We ran GGA-PBEsol on a two-dimensional structure of Mg2SnBr6 (-0.8% biaxial strain in its plane) and found that its electron affinity χ is 3.38 eV.
We ran MS2 on a two-dimensional structure of MoSSe (remark: doubtful) and found that its electron affinity χ is 3.82 eV.
When a two-dimensional structure of gallium monosulfide is calculated with r²SCAN, the electron affinity χ is 3.72 eV.
We ran HSE on a two-dimensional structure of Y2OSe2 and found that its electron affinity χ is 4.30 eV.
When a sheet of Tl2AlGaSe2Te2 is calculated with PBE+D3(BJ) (remark: doubtful), the electron affinity χ is 4.65 eV.
We ran GGA-PBEsol on a two-dimensional structure of Sb2SeTe2 (+1.5% biaxial strain in its plane) (remark: doubtful) and found that its electron affinity χ is 4.91 eV.
When a two-dimensional structure of indium(II) sulfide (on the lattice of InSe) is calculated with GGA-PBEsol, the electron affinity χ is 3.86 eV.
When a two-dimensional structure of As2ScSbSe2Te4 is calculated with GGA-PBEsol (remark: doubtful), the electron affinity χ is 4.68 eV.
We ran r²SCAN on a two-dimensional structure of W2Mo2S5Se3 (+2.4% uniaxial strain in its plane, at right angles to a shortest lattice vector) (remark: doubtful) and found that its electron affinity χ is 3.95 eV.
When a two-dimensional structure of Al4Se3S is calculated with GGA-PBEsol, the electron affinity χ is 4.00 eV.
When a sheet of In3GaTe4 (on the lattice of In3GaSe4) is calculated with DFT-LDA (remark: doubtful), the electron affinity χ is 3.95 eV.
When a sheet of In2GaSc3S9 is calculated with GGA-PBEsol (remark: doubtful), the electron affinity χ is 5.36 eV.
We ran PBE0@PBE on a two-dimensional structure of BiAsSeTe2 and found that its electron affinity χ is 4.07 eV.
When a two-dimensional structure of GST-124 is calculated with GGA-PBE (remark: doubtful), the electron affinity χ is 4.26 eV.
We ran r²SCAN on a two-dimensional structure of germanium monophosphide (-0.5% biaxial strain in its plane) and found that its electron affinity χ is 3.92 eV.
When a two-dimensional structure of thallous bromide (+0.8% biaxial strain in its plane) is calculated with r²SCAN, the electron affinity χ is 2.34 eV.